Simulation summary

Compound, Case, Method, Remark, Result
the reaction CH3CHCH* → CH2CHCH* + H* on Al-terminated RuAl(100), -, harmonic transition-state theory on RPBE//rev-vdW-DF2, -, "log10 of the forward rate coefficient in s⁻¹ at 200 °C -5.1; log10 of the forward rate coefficient in s⁻¹ at 300 °C -2.2; log10 of the forward rate coefficient in s⁻¹ at 400 °C -0.2; log10 of the reverse rate constant in s⁻¹ at 300 °C, per site at unit coverages 1.2"
*CH3CH2CH → *CH3CH2C + *H on NiSi2(111) (Si-terminated), -, harmonic transition-state theory on optB88-vdW//rev-vdW-DF2, the same calculation in rev-vdW-DF2 missed its lab check on barriers, "log10 of the forward rate coefficient in s⁻¹ at 200 °C -1.7; log10 of the forward rate coefficient in s⁻¹ at 300 °C 1.0; log10 of the forward rate coefficient in s⁻¹ at 400 °C 2.8; log10 of the reverse rate constant in s⁻¹ at 300 °C, per site at unit coverages 4.5"
Ti(NH2)Cl4* dissociation to Ti(NH)Cl4* + H* on the TiN(100) surface exposing both N and Ti, -, harmonic transition-state theory on rev-vdW-DF2, this method missed its lab check on barriers, "log10 of the forward rate coefficient in s⁻¹ at 200 °C 0.4; log10 of the forward rate coefficient in s⁻¹ at 300 °C 2.5; log10 of the forward rate coefficient in s⁻¹ at 400 °C 4.1; log10 of the reverse rate constant in s⁻¹ at 300 °C, per site at unit coverages 8.5"
surface reaction IrH(PF3)2(a) → IrH(PF3)(a) + PF3(a) over Si-terminated IrSi(011) (axes b < a < c), -, harmonic transition-state theory on optB88-vdW//rev-vdW-DF2, the same calculation in rev-vdW-DF2 missed its lab check on barriers, "log10 of the forward rate coefficient in s⁻¹ at 200 °C 1.6; log10 of the forward rate coefficient in s⁻¹ at 300 °C 3.8; log10 of the forward rate coefficient in s⁻¹ at 400 °C 5.3; log10 of the reverse rate constant in s⁻¹ at 300 °C, per site at unit coverages 3.8"
CHCHCHCHCHCHCCH* dissociation to CHCHCHCHCHCHCC* + H* at the (111) surface of copper, -, harmonic transition-state theory on r²SCAN+rVV10//rev-vdW-DF2, the same calculation in rev-vdW-DF2 missed its lab check on barriers, "log10 of the forward rate coefficient in s⁻¹ at 200 °C 0.4; log10 of the forward rate coefficient in s⁻¹ at 300 °C 2.8; log10 of the forward rate coefficient in s⁻¹ at 400 °C 4.4; log10 of the reverse rate constant in s⁻¹ at 300 °C, per site at unit coverages 3.1"
*MoOCl4 → *MoOCl3 + *Cl on Mo5Si3(110) (Si-terminated), -, harmonic transition-state theory on optB88-vdW//rev-vdW-DF2, the same calculation in rev-vdW-DF2 missed its lab check on barriers; it probably has a faster way to split, log10 of the forward rate coefficient in s⁻¹ at 200 °C 12.1; log10 of the forward rate coefficient in s⁻¹ at 300 °C 12.3; log10 of the forward rate coefficient in s⁻¹ at 400 °C 12.4; log10 of the reactive sticking probability at 300 °C 0.0
Ta(C2H5)(CH3)3Cl(a) + H(a) → Ta(CH3)3Cl(a) + C2H6(a) on Al3Ta(110) (Al-terminated), -, harmonic transition-state theory on optB88-vdW//rev-vdW-DF2, "the same calculation in rev-vdW-DF2 missed its lab check on barriers; a lower minimum lies just before the saddle; only an estimate, as no saddle converged", "lg(k_f/s⁻¹) at 200 °C, site-normalised, unit coverages 7.4; lg(k_f/s⁻¹) at 300 °C, site-normalised, unit coverages 8.5; lg(k_f/s⁻¹) at 400 °C, site-normalised, unit coverages 9.3"
the reaction Ru(acac)3* + H* → Ru(acac)2* + Hacac* on Ru/Si-terminated CsCl-type RuSi(110), "Hacac: acetylacetone (enol), acac: acetylacetonate", harmonic transition-state theory on rev-vdW-DF2, "this method missed its lab check on barriers; the path may rise further; only an estimate, as no saddle converged", "lg(k_f/s⁻¹) at 200 °C, site-normalised, unit coverages -1.5; lg(k_f/s⁻¹) at 300 °C, site-normalised, unit coverages 1.1; lg(k_f/s⁻¹) at 400 °C, site-normalised, unit coverages 3.0; log10 of the reverse rate constant in s⁻¹ at 300 °C, per site at unit coverages -10.2"
conversion of adsorbed CCCH2CH(O)O and adsorbed oxygen into adsorbed CCCHCH(O)O and adsorbed OH on W(110), -, harmonic transition-state theory on rev-vdW-DF2, this method missed its lab check on barriers, "lg(k_f/s⁻¹) at 200 °C, site-normalised, unit coverages -8.0; lg(k_f/s⁻¹) at 300 °C, site-normalised, unit coverages -4.3; lg(k_f/s⁻¹) at 400 °C, site-normalised, unit coverages -1.7; log10 of the reverse rate constant in s⁻¹ at 300 °C, per site at unit coverages 7.7"
CH3C(CH)CH3* dissociation to CH3C(C)CH3* + H* at the (0001) surface of ruthenium, -, harmonic transition-state theory on r²SCAN+rVV10//rev-vdW-DF2, the same calculation in rev-vdW-DF2 missed its lab check on barriers, "log10 of the forward rate coefficient in s⁻¹ at 200 °C 12.7; log10 of the forward rate coefficient in s⁻¹ at 300 °C 12.8; log10 of the forward rate coefficient in s⁻¹ at 400 °C 12.9; log10 of the reverse rate constant in s⁻¹ at 300 °C, per site at unit coverages 7.2"
reaction Co(iPr-amd)* → Co(CH3CH(CH2)NC(CH3)NCH(CH3)CH3)* + H* on Al/Co-terminated CoAl(110), "iPr-amd: N,N'-diisopropylacetamidinate", harmonic transition-state theory on r²SCAN+rVV10//rev-vdW-DF2, the same calculation in rev-vdW-DF2 missed its lab check on barriers; the energy of spin polarization is rev-vdW-DF2's; the program warned about an electronic state; the slab's lower magnetic state isn't used, "log10 of the forward rate coefficient in s⁻¹ at 200 °C 7.6; log10 of the forward rate coefficient in s⁻¹ at 300 °C 8.8; log10 of the forward rate coefficient in s⁻¹ at 400 °C 9.7; log10 of the reverse rate constant in s⁻¹ at 300 °C, per site at unit coverages 5.3"
the reaction H2* + Br* → HBr* + H* on Si-terminated TaSi2(10-12), -, harmonic transition-state theory on RPBE//rev-vdW-DF2, "a lower path, on which other bonds change too, may exist", "lg(k_f/s⁻¹) at 200 °C, site-normalised, unit coverages -4.6; lg(k_f/s⁻¹) at 300 °C, site-normalised, unit coverages -2.1; lg(k_f/s⁻¹) at 400 °C, site-normalised, unit coverages -0.4; log10 of the reverse rate constant in s⁻¹ at 300 °C, per site at unit coverages 7.5"
the reaction CH3OH* → CH2OH* + H* on Ir(111) precovered with 13.6 F per nm², 1.03 nm² cell, harmonic transition-state theory on RPBE//rev-vdW-DF2, -, "log10 of the forward rate coefficient in s⁻¹ at 200 °C 3.1; log10 of the forward rate coefficient in s⁻¹ at 300 °C 4.7; log10 of the forward rate coefficient in s⁻¹ at 400 °C 5.9; log10 of the reverse rate constant in s⁻¹ at 300 °C, per site at unit coverages 8.2"
reaction SiF* → F* + Si* on Si/Ti-terminated C54-TiSi2(131) (axes a < b < c), -, harmonic transition-state theory on optB88-vdW//rev-vdW-DF2, the same calculation in rev-vdW-DF2 missed its lab check on barriers; the saddle is mainly another motion than the bond's breaking, "log10 of the forward rate coefficient in s⁻¹ at 200 °C 11.3; log10 of the forward rate coefficient in s⁻¹ at 300 °C 11.5; log10 of the forward rate coefficient in s⁻¹ at 400 °C 11.7; log10 of the reverse rate constant in s⁻¹ at 300 °C, per site at unit coverages 3.3"
Langmuir–Hinshelwood step NH3* + O* → NH2* + OH* on the Ni-terminated (100) face of δ-Ni2Si (lattice parameters b < a < c), -, harmonic transition-state theory on r²SCAN+rVV10//rev-vdW-DF2, the same calculation in rev-vdW-DF2 missed its lab check on barriers, "lg(k_f/s⁻¹) at 200 °C, site-normalised, unit coverages 4.5; lg(k_f/s⁻¹) at 300 °C, site-normalised, unit coverages 5.7; lg(k_f/s⁻¹) at 400 °C, site-normalised, unit coverages 6.6; log10 of the reverse rate constant in s⁻¹ at 300 °C, per site at unit coverages 6.6"
CH3CH2C(O)CHCHCHCH* dissociation to CH3CH2C(O)CCHCHCH* + H* at the (0001) surface of cobalt, -, harmonic transition-state theory on optB88-vdW//rev-vdW-DF2, the same calculation in rev-vdW-DF2 missed its lab check on barriers, "log10 of the forward rate coefficient in s⁻¹ at 200 °C 7.0; log10 of the forward rate coefficient in s⁻¹ at 300 °C 8.1; log10 of the forward rate coefficient in s⁻¹ at 400 °C 8.8; log10 of the reverse rate constant in s⁻¹ at 300 °C, per site at unit coverages 6.5"
the reaction Co(acac)3* → Co(acac)2* + acac* on Co/Si-terminated CoSi(100), acac: acetylacetonate, harmonic transition-state theory on RPBE//rev-vdW-DF2, "no saddle, and the path may rise further; the reactant is unbound in this method, so this means little", log10 of the forward rate coefficient in s⁻¹ at 200 °C 8.8; log10 of the forward rate coefficient in s⁻¹ at 300 °C 9.7; log10 of the forward rate coefficient in s⁻¹ at 400 °C 10.3
ligand-dissociation step Rh(cyclo[CCHCHCHCH])(C2H4)2* ⟶ Rh(C2H4)2* + cyclo[CCHCHCHCH]* at the Rh(111) surface, -, harmonic transition-state theory on RPBE//rev-vdW-DF2, the saddle has no imaginary mode on a rigid slab, "log10 of the forward rate coefficient in s⁻¹ at 200 °C 8.7; log10 of the forward rate coefficient in s⁻¹ at 300 °C 9.5; log10 of the forward rate coefficient in s⁻¹ at 400 °C 10.0; log10 of the reverse rate constant in s⁻¹ at 300 °C, per site at unit coverages 11.9"
CH3CCHC* dissociation to CH2CCHC* + H* on the IrAl(110) surface exposing both Al and Ir, -, harmonic transition-state theory on rev-vdW-DF2, this method missed its lab check on barriers, "log10 of the forward rate coefficient in s⁻¹ at 200 °C 5.9; log10 of the forward rate coefficient in s⁻¹ at 300 °C 6.9; log10 of the forward rate coefficient in s⁻¹ at 400 °C 7.6; log10 of the reverse rate constant in s⁻¹ at 300 °C, per site at unit coverages 5.4"
the reaction CHOH* → CH* + OH* on Si-terminated CoSi2(111), -, harmonic transition-state theory on optB88-vdW//rev-vdW-DF2, the same calculation in rev-vdW-DF2 missed its lab check on barriers, "log10 of the forward rate coefficient in s⁻¹ at 200 °C 8.3; log10 of the forward rate coefficient in s⁻¹ at 300 °C 9.0; log10 of the forward rate coefficient in s⁻¹ at 400 °C 9.6; log10 of the reverse rate constant in s⁻¹ at 300 °C, per site at unit coverages 4.9"
splitting of Mo(C6H6)2* into Mo(C6H6)* and C6H6* on the (110) face of molybdenum with preadsorbed hydrogen at 11.4 × 10¹⁴ cm⁻², lateral cell area: 1.75 nm², harmonic transition-state theory on optB88-vdW//rev-vdW-DF2, "the same calculation in rev-vdW-DF2 missed its lab check on clean surfaces' barriers; DFT didn't follow the whole path; may be too fast, as any rise to the separated fragments isn't counted", log10 of the forward rate coefficient in s⁻¹ at 200 °C 1.0; log10 of the forward rate coefficient in s⁻¹ at 300 °C 2.9; log10 of the forward rate coefficient in s⁻¹ at 400 °C 4.3
AlH2I* dissociation to AlHI* + H* on the RhAl(110) surface exposing both Al and Rh, -, harmonic transition-state theory on RPBE//rev-vdW-DF2, a bond is so stretched that an adsorbate may be little more than its pieces, "log10 of the forward rate coefficient in s⁻¹ at 200 °C 12.9; log10 of the forward rate coefficient in s⁻¹ at 300 °C 12.9; log10 of the forward rate coefficient in s⁻¹ at 400 °C 12.9; log10 of the reverse rate constant in s⁻¹ at 300 °C, per site at unit coverages 11.8"
CH2CNCH2* fragmentation step giving CH2N* + CH2C* on a θ-CuAl2(001) slab terminated by Al, -, harmonic transition-state theory on RPBE//rev-vdW-DF2, "the surface itself rearranges; the barrier may be too low, as DFT didn't follow the whole path", log10 of the forward rate coefficient in s⁻¹ at 200 °C 3.2; log10 of the forward rate coefficient in s⁻¹ at 300 °C 5.2; log10 of the forward rate coefficient in s⁻¹ at 400 °C 6.7
elementary step cyclo[CH2CH2CHCHCH]* → c-C5H6* + H* on HfN(100) (Hf/N termination), -, harmonic transition-state theory on rev-vdW-DF2, this method missed its lab check on barriers; the program warned about an electronic state, "log10 of the forward rate coefficient in s⁻¹ at 200 °C 2.6; log10 of the forward rate coefficient in s⁻¹ at 300 °C 4.6; log10 of the forward rate coefficient in s⁻¹ at 400 °C 5.9; log10 of the reverse rate constant in s⁻¹ at 300 °C, per site at unit coverages 3.7"